Simulation summary

Sn on Hf's site next to interstitial H in monoclinic HfO2 in P21/c (net spin 0 μB at charge -1 and 1 μB at charge -2, in a metastable form at charge -2) was studied in HSE (remark: one charge is never the lowest (negative U); the pair isn't bound at some charges; from an extrapolated curve; such barriers missed their lab check, and real ones can be far lower), where its classical electron-capture energy barrier from the crossing of the configuration-coordinate curves, initial charge -1 equals 0.09 eV and its non-radiative electron-capture barrier by Marcus theory, starting from charge state -1 equals 0.10 eV.
Within r²SCAN, a Tc substitutional on Al (Tc_Al) in AlN (net spin 0 μB at charge 0 and 1 μB at charge -1, in a metastable form at charge -1) (remark: such barriers missed their lab check, and real ones can be far lower) is found to have a classical electron-capture energy barrier from the crossing of the configuration-coordinate curves, initial charge 0 of 0.07 eV and a non-radiative electron-capture barrier by Marcus theory, starting from charge state 0 of 0.06 eV.
Si on Al's site in θ-Al2O3 in C2/m (on the Al site with 4 O neighbours at a mean 1.77 Å, net spin 0 μB at charge +1 and 1 μB at charge 0) was studied in HSE (remark: one charge is never the lowest (negative U); such barriers missed their lab check, and real ones can be far lower), where its height of the crossing point above the initial-state minimum in the configuration coordinate diagram, hole capture at q = 0 equals 1.66 eV.
N on O's site next to a vacancy of Ga in beta-Ga2O3 in C2/m (on the Ga site with 4 O neighbours at a mean 1.84 Å and the O site with 3 Ga neighbours at a mean 1.87 Å, net spin 1 μB at charge +1 and 2 μB at charge 0, in a metastable form at charge +1) was studied in HSE (remark: it has rearranged away from the named sites; the same atoms are lower as another defect; one charge is never the lowest (negative U); one vibration describes it poorly; from an extrapolated curve; such barriers missed their lab check, and real ones can be far lower), where its classical electron-capture energy barrier from the crossing of the configuration-coordinate curves, initial charge +1 equals 0.88 eV and its non-radiative electron-capture barrier by Marcus theory, starting from charge state +1 equals 0.23 eV.
Within HISS, Ge on Si's site next to Mg on Si's site in 4H-SiC in P63mc (on the hexagonal site of Si and the quasi-cubic site of Si, net spin 2 μB at charge 0 and 1 μB at charge -1) (remark: the pair isn't bound at some charges; from an extrapolated curve; such barriers missed their lab check, and real ones can be far lower) is found to have a height of the crossing point above the initial-state minimum in the configuration coordinate diagram, hole capture at q = -1 of 0.19 eV.
The C–Cl complex (C_Si–Cl_i) in Si (net spin 0 μB at charge +1 and 1 μB at charge 0) was studied in HSE (remark: from an extrapolated curve; such barriers missed their lab check, and real ones can be far lower), where its classical electron-capture energy barrier from the crossing of the configuration-coordinate curves, initial charge +1 equals 0.02 eV, its non-radiative electron-capture barrier by Marcus theory, starting from charge state +1 equals 0.00 eV, its height of the crossing point above the initial-state minimum in the configuration coordinate diagram, hole capture at q = 0 equals 1.50 eV and its Marcus activation energy for hole capture by the defect in charge state 0 equals 0.88 eV.
A vacancy of Ga next to interstitial H in zinc-blende GaAs in F-43m (net spin 2 μB at charge 0 and 1 μB at charge -1) was studied in HISS (remark: the spin is unsure; the carrier changes its orbital on the way; from an extrapolated curve; such barriers missed their lab check, and real ones can be far lower), where its height of the crossing point above the initial-state minimum in the configuration coordinate diagram, hole capture at q = -1 equals 0.03 eV.
Within r²SCAN, a Si substitutional on La (Si_La) in A-La2O3 (net spin 1 μB at charge 0 and 0 μB at charge -1, in a metastable form at charge 0) (remark: one charge is never the lowest (negative U); such barriers missed their lab check, and real ones can be far lower) is found to have a classical electron-capture energy barrier from the crossing of the configuration-coordinate curves, initial charge 0 of 0.00 eV and a non-radiative electron-capture barrier by Marcus theory, starting from charge state 0 of 0.00 eV.
Within HSE, a Rh substitutional on Hf (Rh_Hf) in ZrHfO4 in Pc (net spin 1 μB at charge -2 and 0 μB at charge -3, in a metastable form at charge -2) (remark: the host also self-traps holes; from an extrapolated curve; such barriers missed their lab check, and real ones can be far lower) is found to have a height of the crossing point above the initial-state minimum in the configuration coordinate diagram, hole capture at q = -3 of 1.66 eV.
Within HISS, the B–Li complex (B_Ga–Li_Ga) in GaN (net spin 1 μB at charge +1 and 0 μB at charge 0, in a metastable form at charge 0) (remark: the same atoms are lower as another defect; such barriers missed their lab check, and real ones can be far lower) is found to have a classical electron-capture energy barrier from the crossing of the configuration-coordinate curves, initial charge +1 of 0.28 eV, a non-radiative electron-capture barrier by Marcus theory, starting from charge state +1 of 0.10 eV and a Marcus activation energy for hole capture by the defect in charge state 0 of 0.12 eV.